{"compound": "Dy2LiSi2", "space_group": "P4/mbm, no. 127", "method": "GGA-PBEsol", "remark": "4f moments left out", "net moment [μB per atom]": 0.00}
{"compound": "Zn2CuAs2O6", "space_group": "Pbam, no. 55", "method": "r2SCAN+U", "net moment [μB per atom]": 0.00}